At the HSE06 hybrid DFT level, triclinic NaAg₂UCl₈ (sodium silver uranium chloride) (P1̄, #2) shows a largest sphere-integrated U moment magnitude of 1.07 μ_B.
At the HSE06 hybrid DFT level, trigonal KBiMnCl₆ (potassium bismuth manganese chloride) (P3̄1c, #163) shows a largest sphere-integrated Mn moment magnitude of 4.51 μ_B.
According to HSE06 hybrid DFT, monoclinic Ag(HF₂)₂F₂ (C2/m, #12) has a largest sphere-integrated Ag moment magnitude of 0.46 μ_B.
At the HSE06 hybrid DFT level, triclinic Li₂FeW₂O₈ (lithium iron tungsten oxide) (P1̄, #2) shows a largest sphere-integrated Fe moment magnitude of 3.43 μ_B.